Simulation summary

elemental silicon-I, complex of a substitutional Ga dopant and a substitutional Se dopant, charge 0, spin 1/2, about C3v symmetry, nucleus: Si with 4 Si at 2.35 to 2.36 Å, 3.86 Å from the atom with the most spin, mean of 3 alike by DD-PBE0 on HSE06 geometries (remark: probably depends on the cell's size) => atomic spin population (Voronoi partitioning) 0.008 electrons
polar orthorhombic hafnium(IV) oxide in Pca21, complex of a substitutional Ti impurity at the Hf site and the O self-interstitial, charge +1, spin 1/2, about C1 symmetry, nucleus: O with 1 O at 1.31 Å, 1 Ti at 2.16 Å and 1 Hf at 2.22 Å, part of the defect and with the most spin by r²SCAN on HSE06 geometries (remark: this charge is never the stable one; the electron may be partly the host's own) => atomic spin population (Voronoi partitioning) 0.459 electrons